{"compound": "methylated amorphous SiO2 as a model for SiOCH, with 2.8 Si–CH3 nm⁻² and 1.4 OH nm⁻²", "system": "reaction O-[C3H9Si]* + Ru(EtCp)(NC4H4) → O-Ru(NC4H4)* + [C3H9Si]EtCp (Ru(EtCp)(NC4H4) = (ethylcyclopentadienyl)(pyrrolyl)ruthenium) at a full inhibitor layer of (dimethylamino)trimethylsilane (bound by SiMe3(NMe2) + H* → SiC3H9* + C2H7N; 0.7 per nm²), 1.45 nm² cell", "method": "optB88-vdW//r2SCAN+rVV10", "remark": "not checked against measurements; a higher saddle may lie on the way; from a constrained structure, not a true saddle; one patch of a glass that a learned potential made; the slab may have a lower form", "transition-state energy relative to the separated reactants [eV]": 3.52, "ETS − EIS, with the adsorbed state as initial state (IS) [eV]": 4.43}
{"compound": "pristine Ru(0001)", "system": "reaction Ru(chd)(CO)3 → C9H7O3Ru* + H* (by C-H scission; Ru(chd)(CO)3 = tricarbonyl(1,3-cyclohexadiene)ruthenium) at a full inhibitor layer of pyridine (bound by pyridine → pyridine*; 2.5 per nm²), 1.57 nm² cell", "method": "rev-vdW-DF2//r2SCAN+rVV10", "remark": "not checked against measurements; the inhibitors move aside, over an unknown barrier", "transition-state energy relative to the separated reactants [eV]": 1.08, "ETS − EIS, with the adsorbed state as initial state (IS) [eV]": 1.65, "change in transition-state energy due to the inhibitor (inhibited − uninhibited, most favorable site on each) [eV]": 3.48}
{"compound": "a-Si3N4 with 4.3 NH2/nm² and 4.3 NH/nm²", "system": "reaction N-H* + MoO2Cl2 → N-MoO2Cl* + HCl at a full inhibitor layer of 1,2,4-triazole (bound by triazole + NH2* → C2H2N3* + NH3; 3.4 per nm²), 1.16 nm² cell", "method": "HSE06-D3(BJ)//r2SCAN+rVV10", "remark": "not checked against measurements; its edge-sharing tetrahedra may be unusually reactive; one patch of a glass that a learned potential made; the slab has a lower form", "transition-state energy relative to the separated reactants [eV]": 0.40, "ETS − EIS, with the adsorbed state as initial state (IS) [eV]": 1.73}
{"compound": "pristine W(110)", "system": "reaction HfCp(NMe2)3 → C11H22HfN3* + H* (by C-H scission; HfCp(NMe2)3 = (cyclopentadienyl)tris(dimethylamido)hafnium) at a full inhibitor layer of thiophene (bound by thiophene → C4H4S*; 2.7 per nm²), less one molecule per cell,, 1.48 nm² cell", "method": "r2SCAN+rVV10", "remark": "not checked against measurements; from a constrained structure, not a true saddle; the true top may be higher", "transition-state energy relative to the separated reactants [eV]": -0.94, "ETS − EIS, with the adsorbed state as initial state (IS) [eV]": 0.16, "change in transition-state energy due to the inhibitor (inhibited − uninhibited, most favorable site on each) [eV]": 2.28}
{"compound": "non-crystalline HfO2 with 6.7 surface OH per nm²", "system": "reaction O-H* + AlCl3 → O-AlCl2* + HCl (first ligand exchange), 1.19 nm² cell", "method": "r2SCAN+rVV10", "remark": "this method missed its lab check on barriers; a higher saddle may lie on the way; one patch of a glass that a learned potential made", "transition-state energy relative to the separated reactants [eV]": -1.88, "reverse barrier relative to an intermediate state [eV]": 0.55}
{"compound": "pristine Cu(111)", "system": "reaction AlMe2(OiPr) → AlMe(OiPr)* + Me* (AlMe2(OiPr) = isopropoxodimethylaluminium) at a full inhibitor layer of acetylacetone (enol) (bound by Hacac → C5H7O2* + ½ H2; 2.7 per nm²), less one molecule per cell,, 1.48 nm² cell", "method": "optB88-vdW//r2SCAN+rVV10", "remark": "not checked against measurements; a lower path may exist; from a constrained structure, not a true saddle; the inhibitors move aside, over an unknown barrier", "transition-state energy relative to the separated reactants [eV]": -0.76, "ETS − EIS, with the adsorbed state as initial state (IS) [eV]": 1.07, "change in transition-state energy due to the inhibitor (inhibited − uninhibited, most favorable site on each) [eV]": 0.03}